First-principles data

K₄Ac₃BiO₈ [R3̄m] | hybrid DFT (HSE06) | calculated bandgap energy 4.4 eV
FeAs2O [Pmc21] | hybrid DFT (HSE06) | calculated bandgap energy 1.6 eV